CaAg6Sn2 [P4/mmm] was studied in SevenNet-l3i5 (machine-learned potential) (remark: doubtful: it relaxed to a cell whose proportions differ from the given one's by over 8%), where its volume equals 22 Å³ per atom.
Ca4Ir2PdPtN4 [Fmmm] was studied in r2SCAN meta-GGA, where its volume equals 17 Å³ per atom.